| crystal | space group | system | functional | remark | result |
|---|---|---|---|---|---|
| amorphous HfO2 surface with an OH density of 6.7 nm⁻² | - | reaction [C4H9O3P]H* + HfI4 → [C4H9O3P]HfI3* + HI at a full inhibitor layer of butylphosphonic acid (bound by BuPO3H2 + OH* → PC4H10O3* + H2O; 3.3 per nm²), less one molecule per cell,, supercell area 1.19 nm², p_gas = 10 Pa | transition-state theory on r2SCAN+rVV10 | not checked against measurements; one patch of a glass that a learned potential made; with estimated vibrations | base-10 logarithm of the per-site net rate in s⁻¹ at 150 °C, assuming no competing reactions 2.5; base-10 logarithm of the per-site net rate in s⁻¹ at 250 °C, assuming no competing reactions 3.8; base-10 logarithm of the per-site net rate in s⁻¹ at 350 °C, assuming no competing reactions 3.6 |
| Si–N bond-breaking reaction of Si(OH)3-NHSiH3 (a cluster representing silicon nitride) with F⁻ and NH4⁺ in water | - | associative route in 1 M pre-associated etchant with 3 extra explicit solvent waters | B3LYP-D4/C-PCM | this method missed its lab check; ωB97M-V's Si-N barriers are far below those from measured etch rates | Gibbs free energy rise ΔG (25 °C, between the two barrier-defining points of ωB97M-V) 53.4 kJ mol⁻¹ |
| Ba-doped polar orthorhombic ZrO2 (Pca2₁) with Ba on 3.12% of cation sites and charge-compensating vacancies on 1.56% of O sites | - | single-domain (111) epitaxial film at +3% in-plane biaxial strain, single Zr31BaO63 SQS, 1 ∥ long axis, 3 ∥ polarization defined relative to the fluorite phase | LDA | not checked against measurements | clamped-film piezoelectric coefficient d33,f along the film normal 1.96 pm/V |
| hexagonal close-packed metallic lead | - | single-crystalline, (11-20) top surface, in-plane current with I ⟂ [0001], specularity parameter p = 0 at all surfaces | r2SCAN + a Boltzmann size-effect model | not checked against measurements; the phonons aren't converged; the lattice has imaginary phonons at 295 K in one or more functionals | resistivity of a 5 nm wide square wire at 295 K 43.5 μΩ·cm; resistivity of a 10 nm wide square wire at 295 K 35.3 μΩ·cm; resistivity of a 20 nm wide square wire at 295 K 31.3 μΩ·cm |
| (100)-oriented β-ZrF4 surface | - | reaction Zr* + F* + SiBr4(g) → ZrBr* + SiFBr3(g) at a top Zr atom (originally bonded to 6 F), periodic surface cell, 1.54 nm² in area | HSE06-D3(BJ)//r2SCAN+rVV10 | not checked against measurements | energy of reaction for ligand uptake -0.27 eV |
| YRh2Si2 | I4/mmm | r2SCAN structure | HSE06 + Boltzmann transport with a constant relaxation time | the same calculation in r2SCAN missed its lab check on Hall coefficients for a constant mean free path | ordinary R_H at 295 K (H ∥ a, low-field limit, negative if electron-like) 6.67 ×10⁻¹⁰ m³/C; 295 K low-field ordinary Hall coefficient (B along c, electrons negative, holes positive) 6.21 ×10⁻¹⁰ m³/C; ordinary R_H at 295 K (low-field limit, directional average, negative if electron-like) 6.51 ×10⁻¹⁰ m³/C |
| h-BN | P63/mmc | Ti on B's site | r2SCAN+rVV10 with HSE06 band edges | this method missed its lab check | maximum stable charge state, q_max 1 e; lowest charge state that is stable -1 e |
| beta-silicon nitride | - | Va_Si–Va_N pair, charge 0, spin 1/2, on the N site with 3 Si at a mean 1.73 Å, about Cs symmetry, nucleus: N with 2 Si at 1.71 Å, with the most spin | HSE06 | - | isotropic part of the nitrogen-14 hyperfine tensor 39.3 MHz; ¹⁴N dipolar HFCC A_dip (A∥ = A_iso + 2A_dip) 35.9 MHz; e²Qq/h (¹⁴N) 4.42 MHz; η_Q 0.56; spin-up minus spin-down electron count in the atom's Voronoi cell 0.758 electrons; spin-up minus spin-down s occupation in the atom's PAW sphere 0.023 electrons |